Computed values

ZnSnO2 (Imma, orthorhombic), at 4 GPa; r2SCAN meta-GGA; longest distance from Sn to its first shell of neighbours: 2.190 Å; change in volume: -11.30 %